Calculated properties

Task: estimate the PW6B95-D3(BJ)//ωB97X-D3(BJ) result for the product complex (PC) for HfF3I + HI → HfF2I2 + HF (protolysis, gas phase) (in the singlet electronic state) (remark: not checked against measurements).
Answer: enthalpy change from the free reactants at 298 K 4.4 kJ/mol

Q: What does LAK on r2SCAN geometries give for an O atom (bonded to 2 In and 1 Ga; 3.58 Å from the defect) at interstitial H (charge -1; as H on metal; nearest metals In at 1.8 Å, In at 2.0 Å, Ga at 2.9 Å, In at 3.1 Å and In at 3.3 Å) in amorphous In-Ga oxide (In:Ga = 3:1) (remark: such values missed their lab check; a learned potential made the glass; usually not the lowest form at this charge)?
A: The electric quadrupole coupling constant C_Q of the O-17 nucleus is 4.96 MHz.

Task: estimate the HSE06 hybrid DFT result for carbon in an interstitial position (C(i)) in monoclinic ZrO2 (N↑ − N↓ equivalent to 0 μB at q = 0 and 1 μB at q = -1, higher-lying local minimum at q = 0) (remark: one charge is never the lowest (negative U)).
Answer: ε(0/1-) − E_v 3.70 eV and E_c − ε(0/1-) 1.59 eV

Q: What does r2SCAN ΔSCF on r2SCAN+rVV10 geometries give for a surface Ti atom (bonded to H and 7 Si, and to C of the adsorbate; level with the adsorbate-free surface's top heavy atom) beside intact adsorbed SiH3(NiPr2) on bare TiSi2 (001) substrate (C54 phase) (adsorbate coverage of 0.64 per nm²) (remark: its lab check passed, but had no case like this; the thin slab distorts; the surface is metastable, as it has a lower form; a bond of the surface opens)?
A: The Ti 2p3/2 binding energy shift relative to the substrate peak is 0.55 eV, the initial-state term of ΔE_B(Ti 2p3/2) relative to the substrate line is 0.95 eV and the final-state relaxation term in BE(Ti 2p3/2) − BE(substrate Ti 2p3/2) is -0.40 eV.

Task: estimate the rev-vdW-DF2 result for a parallel bilayer of Bi2Te3 in AbCaB AbCaB stacking (site order: bottom to top, uppercase = anion) (remark: not checked against measurements).
Answer: interlayer shear mode (SM) frequency for rigid layers 8.6 cm⁻¹ and interlayer breathing mode of rigid layers 18.1 cm⁻¹

Task: estimate the harmonic transition-state theory on optB88-vdW//rev-vdW-DF2 result for the reaction NH2* → NH* + H* on Al/Cu-terminated θ-CuAl2(101) (remark: the same calculation in rev-vdW-DF2 missed its lab check on barriers).
Answer: 200 °C forward rate constant, log10(k/s⁻¹) 0.1, 300 °C forward rate constant, log10(k/s⁻¹) 2.4, 400 °C forward rate constant, log10(k/s⁻¹) 4.0 and lg(k_rev/s⁻¹) at 300 °C, site-normalised, unit coverages 1.2

Task: estimate the HSE06 on r2SCAN geometries result for BP (F-43m) with Si on 6.25% of the B sites (2.7×10²¹ cm⁻³) (periodic array of neutral dopants, at the undoped r2SCAN lattice, no spin-orbit coupling) (remark: not checked against measurements).
Answer: root-mean-square matrix element for electron scattering by dopants, multiplied by the cell volume, at wavevector transfer 1.39 Å⁻¹ and 0.10 eV from the band edge 37 eV Å³

Q: What does r2SCAN+rVV10 give for H-covered Mo(100) at a coverage of 7.6 H atoms/nm², starting from the clean surface (0.79 nm² supercell) (remark: r2SCAN+rVV10's magnetism here may be an artefact)?
A: The broken back-bond count per simulation cell is 0.

Task: estimate the PW6B95-D3(BJ)//ωB97X-D3(BJ) result for the gas-phase oxidative addition Ir(Me-amd)(CO)2 + HI → IrH(Me-amd)I(CO)2 (Me-amd: N,N'-dimethylacetamidinate) (remark: the same calculation in ωB97M-V missed its lab check on transition metals' reaction enthalpies; the path may end in a higher isomer of the product).
Answer: ΔH_rxn at 298 K -103.8 kJ/mol

Task: estimate the r2SCAN with half a core hole result for an O atom (of a hydroxyl; neighbours Zn at 1.97 Å (which has 4 O), Zn at 2.01 Å (4 O), Zn at 2.06 Å (4 O); H at 1.006 Å; 1.01 Å from the defect) at interstitial H (charge +1; as a hydroxyl; nearest metals Zn at 2.2 Å, Zn at 2.3 Å, Zn at 2.4 Å, Zn at 2.5 Å and Zn at 2.6 Å) in non-crystalline In-Zn oxide of metal composition In:Zn = 1:5 (1 eV broadening, energies calibrated against the measured ZnO peak) (remark: such values missed their lab check; a learned potential made the glass).
Answer: O K-edge onset energy (σ = 0.25 Mb) 534.28 eV, intensity-weighted mean energy of the O K-edge absorption (528–548 eV) 540.20 eV, oxygen K-edge absorption peak energy (1st of 2 peaks) 538.6 eV and O K-edge XAS peak position (peak 2 of 2) 541.7 eV

Task: estimate the result of a mean-field microkinetic model on optB88-vdW//rev-vdW-DF2 (worse than guessing on published processes) for thermal ALD of copper films on the Cu(111) substrate by sequential exposures to [Cu(acac)2] and H2 (doses: 10 Pa for 2 s then 100 Pa for 10 s, with 5 s purges, acac: acetylacetonate) (remark: this model missed its lab check; the precursor already loosens a ligand as it lands; the model has no sink for the precursor's carbon, so any that stays limits growth; the window has gaps).
Answer: minimum ALD-window substrate temperature (50–400 °C scanned) 125 °C

Task: estimate the r2SCAN+rVV10 result for an adatom of Cl on free-standing monolayer WS2 (2H) under 2% biaxial tension.
Answer: stable charge state at midgap Fermi level 0.00 e

Task: estimate the r2SCAN meta-GGA result for an O atom (bonded to 3 Ga; 3.74 Å from the defect) at interstitial H (charge +1; as a hydroxyl; nearest metals Ga at 2.4 Å, In at 2.8 Å, Ga at 2.8 Å, In at 3.0 Å and Ga at 3.1 Å) in non-crystalline In-Ga oxide of metal composition In:Ga = 1:2 (remark: not checked against measurements; a learned potential made the glass; without the cell's charged background, about 0.2 eV higher per unit of positive charge; with the core hole its sign may differ).
Answer: initial-state O 1s core-level binding energy shift relative to the O average in the defect-free film -0.15 eV and initial-state O 1s core-level binding energy shift relative to the same atom in the defect-free structure 0.02 eV

Q: What does rev-vdW-DF2 give for an ordered monolayer of the alkyne C10H18 (R-C≡CH → RCC* + ½ H2, R = octyl) on bare (110)-oriented NiAl surface (remark: this kind of calculation missed its lab check)?
A: The optimal packing density in terms of energy per molecule, comparing 3.46 and 4.33 is 4.33 molecules/nm².

Q: What does HSE06 hybrid DFT give for Ba on Hf's site next to Ta on Hf's site in monoclinic HfO2 (P21/c) (net spin 0 μB at charge -1 and 1 μB at charge -2)?
A: The ΔQ (-1/-2) is 2.39 amu^½ Å and the maximum atomic displacement between charge states -1 and -2 is 0.25 Å.

Task: estimate the r2SCAN meta-GGA result for Sn-doped GaSb (F-43m, 5.5×10²⁰ cm⁻³, 3.12% of Sb sites substituted) (periodically arranged neutral impurities, cell dimensions from r2SCAN+rVV10 for the undoped crystal, no spin-orbit interaction) (remark: not checked against measurements).
Answer: energy of the L valley above the CBM (undoped) 0.194 eV, Δ(E_L − E_c) of the L conduction valley on doping -0.020 eV, energy separation of the Δ valley at 0.81 ΓX from the conduction band edge in the undoped material 0.557 eV and shift in CB valley position relative to E_C after doping, at 0.81 of the distance from the zone center to X -0.030 eV